Q: What does r2SCAN+rVV10 give for InB$_3$P$_4$ [P3m1]?
A: The lattice constant a is 3.136 Å, the lattice constant c is 13.88 Å, the density is 3.809 g/cm³ and the mean distance to the nearest neighbour is 2.024 Å.

Q: What does DFT-PBEsol give for Li$_2$KAsI$_6$ [R-3]?
A: The density is 3.945 g/cm³, the mean distance to the nearest neighbour is 2.935 Å, the lattice constant a is 7.218 Å, the lattice constant c is 24.88 Å and the mean distance from the K site to its 6 nearest neighbours is 3.521 Å.